Computed values

Crystal; Space group; System; Functional; Remark; Result
monoclinic silver antimony sulfide (AgSbS2); P2/c, No. 13; (001) surface plane, 10.8 Å film; LDA; doubtful: it includes the strain energy of another functional's geometry; surface energy 0.40 J/m²
cubic B4As3P; P-43m, No. 215; -; PBEsol; -; volume 13.1 Å³ per atom